Calculated properties

With r2SCAN, we obtain for a Zn atom (bonded to 4 O; 3.63 Å from the defect) at an O vacancy (charge 0; the missing O was bonded to 1 Ga and 2 Zn; nearest metals Ga at 1.5 Å, Zn at 1.5 Å, Zn at 1.9 Å, Ga at 3.0 Å and Zn at 3.3 Å) in amorphous Ga-Zn oxide (Ga:Zn = 1:2) (remark: not checked against measurements; a learned potential made the glass; with the core hole its sign may differ) an initial-state Zn 1s binding-energy shift (relative to its element's mean in the defect-free film) of -0.29 eV and an initial-state Zn 1s binding-energy shift (relative to the same atom without the defect) of 0.01 eV.
With r2SCAN, we obtain for a Zn atom (bonded to 4 O; 3.68 Å from the defect) at an O vacancy holding one H (charge -1; as H on metal; the missing O was bonded to 2 In and 2 Zn; nearest metals In at 2.2 Å, In at 2.3 Å, Zn at 2.4 Å, Ga at 2.9 Å and Zn at 3.0 Å) in amorphous 2:1:3 indium-gallium-zinc oxide (remark: not checked against measurements; a learned potential made the glass; it may ionize in a larger cell; metals trap two of the electrons, and in HSE06 such forms are almost never as stable as charge +1; without the cell's charged background, about 0.2 eV higher per unit of positive charge; with the core hole its sign may differ) an initial-state Zn 1s binding-energy shift (relative to its element's mean in the defect-free film) of 0.14 eV and an initial-state Zn 1s binding-energy shift (relative to the same atom without the defect) of 0.22 eV.
With r2SCAN, we obtain for a Zn atom (bonded to 5 O; 3.90 Å from the defect) at interstitial H (charge -1; as H on metal; nearest metals Zn at 1.7 Å, Zn at 1.8 Å, Ga at 3.0 Å, Ga at 3.1 Å and Ga at 3.1 Å) in gallium zinc oxide (amorphous, 1 Ga per 1 Zn) (remark: not checked against measurements; a learned potential made the glass; usually not the lowest form at this charge; without the cell's charged background, about 0.2 eV higher per unit of positive charge; with the core hole its sign may differ) an initial-state Zn 1s binding-energy shift (relative to its element's mean in the defect-free film) of -0.20 eV and an initial-state Zn 1s binding-energy shift (relative to the same atom without the defect) of 0.03 eV.
With r2SCAN, we obtain for a Zn atom (bonded to 4 O; 3.91 Å from the defect) at interstitial H (charge +1; as a hydroxyl; nearest metals Zn at 2.3 Å, Zn at 2.4 Å, Zn at 2.5 Å, Zn at 2.6 Å and Zn at 3.1 Å) in indium zinc oxide (amorphous, 1 In per 5 Zn) (remark: not checked against measurements; a learned potential made the glass; without the cell's charged background, about 0.2 eV higher per unit of positive charge; with the core hole its sign may differ) an initial-state Zn 1s binding-energy shift (relative to its element's mean in the defect-free film) of 0.06 eV and an initial-state Zn 1s binding-energy shift (relative to the same atom without the defect) of -0.04 eV.
With r2SCAN, we obtain for a Zn atom (bonded to 4 O; 2.93 Å from the defect) at interstitial H (charge +1; as a hydroxyl; nearest metals Ga at 2.5 Å, Ga at 2.6 Å, Ga at 2.7 Å, Zn at 2.9 Å and Ga at 2.9 Å) in gallium zinc oxide (amorphous, 2 Ga per 1 Zn) (remark: not checked against measurements; a learned potential made the glass; includes a lasting rearrangement of the glass; without the cell's charged background, about 0.2 eV higher per unit of positive charge; with the core hole its sign may differ) an initial-state Zn 1s binding-energy shift (relative to its element's mean in the defect-free film) of 0.19 eV and an initial-state Zn 1s binding-energy shift (relative to the same atom without the defect) of 0.16 eV.
Calculations on a Zn atom (bonded to 4 O; to 5 O without the defect; 2.16 Å from the defect) at an O vacancy holding one H (charge +1; as H on metal; the missing O was bonded to 2 Ga and 1 Zn; nearest metals Ga at 1.8 Å, Ga at 1.9 Å, Zn at 2.2 Å, Ga at 2.9 Å and Zn at 3.4 Å) in amorphous In-Ga-Zn oxide (In:Ga:Zn = 1:3:2) with r2SCAN (remark: not checked against measurements; a learned potential made the glass; without the cell's charged background, about 0.2 eV higher per unit of positive charge; with the core hole its sign may differ) yield an initial-state Zn 1s binding-energy shift (relative to its element's mean in the defect-free film) of 0.77 eV and an initial-state Zn 1s binding-energy shift (relative to the same atom without the defect) of 0.84 eV.
Calculations on a Zn atom (bonded to 5 O; to 4 O without the defect; 3.44 Å from the defect) at interstitial H (charge -1; as H on metal; nearest metals Zn at 1.7 Å, In at 1.9 Å, Zn at 2.6 Å, In at 3.2 Å and In at 3.3 Å) in amorphous 5:1:3 indium-gallium-zinc oxide with r2SCAN (remark: not checked against measurements; a learned potential made the glass; usually not the lowest form at this charge; includes a lasting rearrangement of the glass; without the cell's charged background, about 0.2 eV higher per unit of positive charge; with the core hole its sign may differ) yield an initial-state Zn 1s binding-energy shift (relative to its element's mean in the defect-free film) of 0.01 eV and an initial-state Zn 1s binding-energy shift (relative to the same atom without the defect) of -0.02 eV.
Calculations on a Zn atom (bonded to 4 O; 2.65 Å from the defect) at interstitial H (charge -1; as a hydroxyl; nearest metals In at 2.4 Å, In at 2.6 Å, Zn at 2.6 Å, Zn at 2.8 Å and Ga at 2.9 Å) in a-InGaZnO4 model prepared by cooling at 270 K/ps with r2SCAN (remark: not checked against measurements; a learned potential made the glass; it may ionize in a larger cell; metals trap two of the electrons, and in HSE06 such forms are almost never as stable as charge +1; includes a lasting rearrangement of the glass; without the cell's charged background, about 0.2 eV higher per unit of positive charge; with the core hole its sign may differ) yield an initial-state Zn 1s binding-energy shift (relative to its element's mean in the defect-free film) of -0.48 eV and an initial-state Zn 1s binding-energy shift (relative to the same atom without the defect) of 0.14 eV.
Calculations on a Zn atom (bonded to 4 O; 3.08 Å from the defect) at an O vacancy with one H 4.0 Å away (charge +1; as H on metal; the missing O was bonded to 3 Ga; the metals nearest to the vacant site are Ga at 1.7 Å, Ga at 2.1 Å, Ga at 2.4 Å, Ga at 3.0 Å and Ga at 3.4 Å) in gallium zinc oxide (amorphous, 5 Ga per 1 Zn) with r2SCAN (remark: not checked against measurements; a learned potential made the glass; includes a lasting rearrangement of the glass; without the cell's charged background, about 0.2 eV higher per unit of positive charge; with the core hole its sign may differ) yield an initial-state Zn 1s binding-energy shift (relative to its element's mean in the defect-free film) of 0.01 eV and an initial-state Zn 1s binding-energy shift (relative to the same atom without the defect) of -0.13 eV.
With r2SCAN, we obtain for a Zn atom (bonded to 4 O; 3.06 Å from the defect) at an O vacancy (charge +2; the missing O was bonded to 2 Ga and 1 Zn; nearest metals Zn at 2.6 Å, Ga at 2.9 Å, Ga at 3.0 Å, Zn at 3.1 Å and Zn at 3.2 Å) in amorphous 1:1:2 indium-gallium-zinc oxide (remark: not checked against measurements; a learned potential made the glass; includes a lasting rearrangement of the glass; without the cell's charged background, about 0.2 eV higher per unit of positive charge; with the core hole its sign may differ) an initial-state Zn 1s binding-energy shift (relative to its element's mean in the defect-free film) of -0.06 eV and an initial-state Zn 1s binding-energy shift (relative to the same atom without the defect) of 0.05 eV.
Calculations on a Zn atom (bonded to 4 O; 2.45 Å from the defect) at an O vacancy holding two H (charge 0; as two H on metals; the missing O was bonded to 1 In and 2 Zn; nearest metals Zn at 1.9 Å, In at 2.1 Å, Zn at 2.1 Å, Zn at 2.8 Å and Zn at 3.0 Å) in amorphous 5:1:6 indium-gallium-zinc oxide with r2SCAN (remark: not checked against measurements; a learned potential made the glass; includes a lasting rearrangement of the glass; with the core hole its sign may differ) yield an initial-state Zn 1s binding-energy shift (relative to its element's mean in the defect-free film) of -0.22 eV and an initial-state Zn 1s binding-energy shift (relative to the same atom without the defect) of -0.18 eV.
With r2SCAN, we obtain for a Zn atom (bonded to 3 O; to 4 O without the defect; 1.68 Å from the defect) at an O vacancy (charge 0; the missing O was bonded to 4 Zn; nearest metals Zn at 1.6 Å, Zn at 1.7 Å, Zn at 1.7 Å, Zn at 2.0 Å and Zn at 3.1 Å) in amorphous Ga-Zn oxide (Ga:Zn = 1:5) (remark: not checked against measurements; a learned potential made the glass; with the core hole its sign may differ) an initial-state Zn 1s binding-energy shift (relative to its element's mean in the defect-free film) of 1.10 eV and an initial-state Zn 1s binding-energy shift (relative to the same atom without the defect) of 0.96 eV.